Computed values

We ran r2SCAN meta-GGA on Ti6FeZn (I4/mmm, tetragonal) and found that its J_s is 0.051 T and its spin polarisation P(E_F) is -11 %.

When CmAuAl4Ge2 (R-3m, rhombohedral) is calculated with r2SCAN meta-GGA, the μ_Cm is 6.84 μ_B.

We ran r2SCAN+U shifted to the HSE06 gap on K3MnO4 (P2_13, cubic) and found that its long-wavelength refractive index is 1.75, its electronic contribution to the dielectric constant is 3.06, its optical constant n at 589 nm is 1.79, its Abbe number V_d is 23, its direct-transition absorption onset at α = 1 × 10⁴ cm⁻¹ is 3.79 eV and its theoretical onset energy in excess of the band gap E_g is 0.06 eV.

When TcBr3 (P6_3/mcm, hexagonal) is calculated with r2SCAN+rVV10, the occupation n_4d per Tc atom is 5.7, the occupied Tc 4d band centre relative to the VBM is -2.98 eV, the occupation n_4p per Br atom is 5.2 and the occupied Br 4p band centre relative to the VBM is -4.02 eV.

When Rb2LiCaBr5 (Cmc21) is calculated with r2SCAN+rVV10, the average electron effective mass is 0.88 m₀.

We ran r2SCAN+rVV10 shifted to the HSE06 gap on CH4FMgNa3O7P2 (P21/m) and found that its refractive index n at 17° from [100] (λ = 589 nm) is 1.55, its n at 589 nm along the indicatrix axis 11° from the crystallographic c axis is 1.56 and its index of refraction for b-polarized light (589 nm) is 1.57.

We ran r2SCAN meta-GGA on CeScO2Se (P4mm) and found that its electric field gradient V_zz at Sc is 5.25 ×10²¹ V/m², its (V_xx − V_yy)/V_zz at the Sc site is 0.02, its unsigned quadrupole coupling constant (QCC) of Sc is 27.9 MHz, its highest Sc NQR frequency is 5.99 MHz, its electric field gradient V_zz at O is -1.30 ×10²¹ V/m² and its (V_xx − V_yy)/V_zz at the O site is 0.30.

When CsBiSiS4 (P2_1/c, monoclinic) is calculated with r2SCAN+rVV10, the energy offset between the first and second valence bands is 0.00 eV.